Within HSE06 on r2SCAN geometries, an O atom (bonded to 2 In, 1 Ga and 1 Zn; 2.55 Å from the defect) at an O vacancy (charge +2; the missing O was bonded to 1 In, 1 Ga and 1 Zn; nearest metals Zn at 2.0 Å, In at 2.3 Å, Ga at 2.9 Å, Zn at 3.2 Å and Ga at 3.3 Å) in InGaZnO4 (amorphous, low density, 4.75 g/cm³) (remark: such values missed their lab check; a learned potential made the glass) is found to have a C_Q (e²qQ/h) of ¹⁷O of -3.78 MHz.